Calculated properties

Co1 Sb1 Zn1 (F-43m, cubic) / DFT-PBEsol / electrical resistivity at 300 K: 12.5 μΩ-cm